Formula, Space group, Functional, Result
monoclinic Al2 Na4 Sc2 Se3 Te5, #8, HSE06, average nearest-neighbor distance around Te (CN = 6) 2.996 Å; average nearest-neighbor distance around Se (CN = 6) 2.964 Å
Zr2Te3Se, Cm, PBEsol, average nearest-neighbor distance around Te (CN = 6) 3.084 Å; average nearest-neighbor distance around Se (CN = 6) 2.952 Å
Pb8Se3Te4S, Pm, r2SCAN, average nearest-neighbor distance around Te (CN = 6) 3.223 Å; average nearest-neighbor distance around S (CN = 6) 3.101 Å
monoclinic Ag3 Sc3 Se4 Te2, #12, r2SCAN, average nearest-neighbor distance around Te (CN = 6) 2.954 Å; average nearest-neighbor distance around Se (CN = 6) 2.826 Å
orthorhombic Pb5 S1 Se2 Te2, #44, HSE06, average nearest-neighbor distance around Te (CN = 6) 3.197 Å
BaCa4Te3Se2, Cm, HSE06, average nearest-neighbor distance around Te (CN = 6) 3.219 Å; average nearest-neighbor distance around Se (CN = 6) 3.119 Å